DFT results

| Compound | Space group | Case | Functional | Result | measured |
|---|---|---|---|---|---|
| As1 I1 Se1 | #14 | - | the RPA on formation and cohesion (on r²SCAN's orbitals) | cohesive energy by the RPA 2.31 eV per atom; formation energy by the RPA -0.187 eV per atom | - |
| Co1 P1 S1 | #61 | - | DFT (r2SCAN) | volume 13 Å³ per atom | - |
| Ge1 S1 Se1 | #14 | - | DFT (r2SCAN) | formation energy -0.4 eV per atom | - |
| TiMoAs2 | Pmc21 | - | DFT (r2SCAN) | volume 17 Å³ per atom | - |
| B1 Ba1 S3 | #1 | - | AFQMC on cohesion (against r²SCAN+rVV10) | correction by AFQMC to the cohesive energy -0.16 eV per atom | - |
| Ag3PSe4 | Pmn21 | - | DD-r²SCANH with spin-orbit coupling | excess of the least direct gap over the band gap by DD-r2SCANH 0.13 eV | - |
| Cr1 Dy1 O3 | #62 | - | r²SCAN+U | density 7.99 g/cm³; energy above competing phases -67 meV/atom | density 7850 kg/m³ |
| La3 N6 Nb2 | #139 | - | DFT (r2SCAN) | bulk modulus 165 GPa | - |
| Ca1 I1 S2 Sb1 | #12 | - | r²SCAN+rVV10 | bulk modulus 33 GPa | - |
| Ag2 Mg1 Se4 Si1 | #121 | - | DFT (r2SCAN) | electronic permittivity by r2SCAN 6.25 | - |
| Bi2 Cu4 O5 | #52 | - | DFT (r2SCAN) | electronic permittivity by r2SCAN 7.63 | - |
| ZnTi6N4 | Cmcm | (130) surface | DFT (r2SCAN) | surface energy 1.8 J/m² | - |